Computed values

Compound & Space group & Case & Functional & Remark & Result \\
\hline
Li4TaBiNb2O12 & R3 & - & DFT-PBEsol & - & lattice constant a 5.176 Å; lattice constant c 27.80 Å; density 6.144 g/cm³; mean distance to the nearest neighbour 1.950 Å; mean distance from Nb to its 6 nearest neighbours 1.990 Å \\
monoclinic Cd$_{2}$As$_{3}$I (001) & C2/c, #15 & 15.6 Å thick film & DFT-PBEsol & - & calculated band gap 0.00 eV \\
Na3AlGeSe & Ima2 & (010) surface, 6.9 Å film & HSE06@PBE & - & calculated band gap 1.04 eV \\
trigonal In$_{2}$AlP$_{3}$ & P-3m1, #164 & neutral In-on-P antisite ($\mathrm{In_{P}}$) (next to 6 In), periodic cell with 24 atoms & DFT-PBEsol & - & mean outward shift of the defect site's first shell of neighbours 0.176 Å; largest shift of a host atom 0.178 Å \\
monoclinic Ge$_{3}$Si$_{11}$ & Cm, #8 & Sn dopant on a Ge site ($\mathrm{Sn_{Ge}}$) (site 2 of 3), substituted fraction x = 1/6 & DFT-HSE06 & doubtful: the k-points may have missed a band edge, or a crossing of bands & calculated widest gap near the Fermi level 1.086 eV; calculated gap between filled and empty levels 1.086 eV \\
rhombohedral Ge$_{3}$C & R3m, #160 & neutral C-on-Ge antisite ($\mathrm{C_{Ge}}$) (next to 3 C), periodic cell with 28 atoms & DFT (LDA) & - & density of states within about 0.4 eV of the Fermi level 0.200 states/eV per atom \\
tetragonal Si$_{2}$CGe & P-4m2, #115 & neutral Ge vacancy ($\mathrm{V_{Ge}}$), periodic cell with 32 atoms & DFT-PBEsol & - & density of states within about 0.4 eV of the Fermi level 0.165 states/eV per atom \\
Ba$_{2}$AlSb & - & (010) slab, roughly 10 angstroms thick, using the ordered phase's crystallographic axes, outermost antimony atoms replaced by bismuth & DFT-PBE & - & mean distance to the nearest neighbour 3.171 Å; height between the outermost atoms 7.988 Å; distance from a replaced site to the nearest atom of the rest of the film 2.844 Å \\